DFT results

SiH2(NHtBu)2 adsorbed on α-cristobalite SiO2(101) with 4.9 F per nm², molecular adsorption, coverage 0.61 nm⁻²; r2SCAN+rVV10; d_min(H_ads···F_surf), nonbonded 2.27 angstrom